Computed values

SrCdI4 in Cmcm; HSE06; calculated band gap 3.42 eV
La4Fe6O15 in Cm; HSE06; calculated band gap 3.40 eV
Cs20P6TeCl14 in P-3; HSE06; calculated band gap 1.40 eV
K6Sr2Ti3Ru4TeO24 in R-3m; HSE06; calculated band gap 0.51 eV